DFT results

[transition-state theory on HSE06-D3(BJ)//r2SCAN+rVV10] otherwise clean Si(001)-2×1, calculated in a cell of four dimers, reaction H* + H* → H2(g) (recombinative desorption) at neighbouring atoms of two dimers in one row (Si-H and Si-H), 1.18 nm² supercell (remark: r2SCAN+rVV10 missed its lab check on barriers; a bare dimer is flat rather than buckled in some state; a state with two lone dangling bonds may have a lower, spin-polarized form; an unconfirmed saddle): log10 of the rate coefficient for crossing the barrier, in s⁻¹, at 400 °C = -2.1, log10 of the rate coefficient for crossing the barrier, in s⁻¹, at 600 °C = 1.7, log10 of the rate coefficient for crossing the barrier, in s⁻¹, at 800 °C = 4.1, log10 of the rate coefficient for crossing the barrier, in s⁻¹, at 1000 °C = 5.7